HISS predicts that an aluminum monovacancy ($\mathrm{V_{Al}}$) in theta-Al$_2$O$_3$ (space group C2/m) (4-fold O-coordinated Al site, mean distance 1.77 Å, total magnetic moment 2 μB for q = +1 and 3 μB for q = 0) (remark: the spin is unsure; this method missed its lab check) has a (+/0) thermodynamic transition level above the valence band edge of 1.50 eV and a donor ionization energy (+/0) of 6.34 eV. DD-r2SCAN predicts that the complex formed by gallium substituting for silicon and a carbon self-interstitial ($\mathrm{Ga_{Si}}$–$\mathrm{C_{i}}$) in 4H-SiC (lowest-energy configuration for each charge state) (remark: its two charges lie on unlike sites or axes; not checked against measurements) has a (+/0) thermodynamic transition level above the valence band edge of 1.66 eV, a rate of change with pressure of E$_T$ − E$_V$ for the (+1/0) level of 0 meV/GPa and a pressure dependence of the (+1/0) level depth below E$_C$, d(E$_C$ − E$_T$)/dP of 3 meV/GPa.